DFT results

an optimally tuned hybrid with spin-orbit coupling run on TlNbO4 (thallium niobium oxide) in P2/c finished: computed band-gap energy = 3.7 eV
DFT-HSE06 run on TlCu3S2 in P63/mmc finished: computed band-gap energy = 2.2 eV
HSE06+D3 run on TlSe in I4/mcm finished: computed band-gap energy = 0.3 eV [measured: band gap 0.74 eV (298 K)]
DFT-HSE06 run on LiTaF6 (lithium tantalum fluoride) in P4_2/m finished: computed band-gap energy = 8.4 eV
DD-RSH-CAM with spin-orbit coupling run on LiInS2 (lithium indium sulfide) in Pm finished: computed band-gap energy = 3.1 eV [measured: LiInS2 (Pna21): band gap 3.59 eV (298 K)]
DFT-r2SCAN run on RbBaBi in Pnma finished: computed band-gap energy = 1.1 eV
DFT-HSE06 run on 1T-ZrS2 in P-3m1 finished: computed band-gap energy = 1.6 eV [measured: band gap 1.82 eV]
DFT-HSE06 run on Gd2S3-type Sc2O3 finished: computed band-gap energy = 4.0 eV [measured: Sc2O3 (bixbyite, Ia-3): band gap 6.3 eV]
DFT-HSE06 run on LiGaAs2O7 in C2 finished: computed band-gap energy = 5.0 eV
r2SCANh run on NaLi2BeAlS4 in P2_1, spin polarisation off finished: computed band-gap energy = 5.1 eV
DFT-HSE06 run on La2GeBr2 in R-3m finished: computed band-gap energy = 0.8 eV
DFT-r2SCAN run on FeCoP3Se in P-1 finished: computed band-gap energy = 0.6 eV
DFT-PBE run on Cs-Pt-Hg compound Cs2PtHg in Cmcm finished: computed band-gap energy = 0.0 eV
DFT-PBEsol run on Sc3Zr3FeSb2 (scandium zirconium iron antimonide) in P-62m finished: computed band-gap energy = 0.0 eV
DFT-HSE06 run on CdHfBr6 in P-31c finished: computed band-gap energy = 4.0 eV
r2SCAN+rVV10 run on TaWSe in P4/nmm finished: computed band-gap energy = 0.0 eV